Mg4CuO5 (I4/mmm) by HSE06 → magnetic moment per atom 0.10 μB/atom
Nb3Mo2CrC5N (Cm) by PBEsol (remark: not the ground state) → magnetic moment per atom 0.09 μB/atom